DFT results

Formula & Space group & Case & Method & Remark & Surface energy [J/m2] \\
\hline
TaRh$_{3}$(0001) slab & R-3m, No. 166 & thickness t = 17.7 Å & HSE06 hybrid DFT & doubtful: it includes the strain energy of another functional's geometry & 2.57 \\
La$_{2}$Ni$_{2}$Zn(100) slab & Immm, No. 71 & thickness t = 8.6 Å & MACE-MPA-0 (machine-learned potential) & - & 0.94 \\
ScWN$_{3}$(010) slab & P2$_{1}$/m, No. 11 & thickness t = 5.2 Å & r2SCAN meta-GGA & - & 1.65 \\
MoCoGa(110) slab & F-43m, No. 216 & thickness t = 7.9 Å & DFT (PBEsol) & - & 2.74 \\
LaPdIn$_{4}$(110) slab & Cmcm, No. 63 & thickness t = 4.4 Å & r2SCAN meta-GGA & - & 0.89 \\
alpha-Sr$_{2}$VO$_{4}$(001) slab & I4/mmm, No. 139 & thickness t = 18.9 Å & rev-vdW-DF2 & doubtful: it includes the strain energy of another functional's geometry & 0.81 \\
NbSn$_{2}$(101) slab & I4/mcm, No. 140 & thickness t = 6.5 Å & DFT (PBEsol) & doubtful: the cells may differ in a second way, such as a distortion that only some of them made, so their differences needn't come from the stated change & 1.22 \\
CsLiCd3O4 & Cm & (010) surface, 7.5 Å film & TM & doubtful: it includes the strain energy of another functional's geometry & 0.86 \\
ordered Rb$_{0.5}$K$_{2.5}$As(11-20) slab & P3m1, No. 156 & thickness t = 11.5 Å & DFT-LDA & doubtful: it includes the strain energy of another functional's geometry & 0.29 \\
LiMnIrO$_{6}$(11-20) slab & P312, No. 149 & thickness t = 10.0 Å & r2SCAN+rVV10 & doubtful: it includes the strain energy of another functional's geometry & 0.58 \\
NbGe(001) slab & P2$_{1}$3, No. 198 & thickness t = 10.2 Å & r2SCAN meta-GGA & - & 1.78 \\
CsNa2H2F & Immm & (010) surface, 6.9 Å film & HSE06 hybrid DFT & - & 0.21 \\
HfTi2V2N5 & I4/mmm & (110) surface, 4.2 Å film & r2SCAN+SOC & doubtful: it includes the strain energy of another functional's geometry & 1.34 \\
PuRh$_{3}$(111) slab & Pm-3m, No. 221 & thickness t = 6.8 Å & HSE06 hybrid DFT & doubtful: it includes the strain energy of another functional's geometry & 1.34 \\
MnCo4Ga5 & P4/mmm & (110) surface, 7.9 Å film & DFT (PBEsol) & - & 1.77 \\
ZrRhCuSi$_{2}$(100) slab & I-4m2, No. 119 & thickness t = 3.7 Å & PET-MAD-S 1.6 (machine-learned potential) & - & 2.06 \\
BaAu$_{3}$Si(11-20) slab & R3m, No. 160 & thickness t = 16.9 Å & HSE03 & doubtful: it includes the strain energy of another functional's geometry & 0.75 \\
V$_{3}$Mo(110) slab & Fm-3m, No. 225 & thickness t = 6.4 Å & DFT (PBEsol) & - & 2.87 \\
CuAl$_{5}$(101) slab & P4/mmm, No. 123 & thickness t = 5.4 Å & EAM (force field) & - & 1.19 \\
CaRhIrSn2 & P4/nmm & (100) surface, 8.8 Å film & r2SCAN meta-GGA & - & 1.06 \\
BaMg$_{2}$AgZn(100) slab & I4mm, No. 107 & thickness t = 6.8 Å & HISS & doubtful: it includes the strain energy of another functional's geometry & 0.64 \\
Pt$_{3}$Sn$_{4}$(110) slab & C2/m, No. 12 & thickness t = 8.0 Å & DFT (PBEsol) & - & 1.14 \\
Y$_{5}$Sc$_{4}$In$_{4}$(101) slab & I4/m, No. 87 & thickness t = 4.4 Å & HSE06 hybrid DFT & doubtful: it includes the strain energy of another functional's geometry & 1.28 \\
Rb$_{2}$LiAlF$_{6}$(11-20) slab & P-3m1, No. 164 & thickness t = 11.7 Å & SevenNet-l3i5 (machine-learned potential) & - & 0.28 \\